gallium vanadium telluride (GaVTe<sub>4</sub>) (P2/m); PBE+D3(BJ); calculated E<sub>gap</sub> 0.00 eV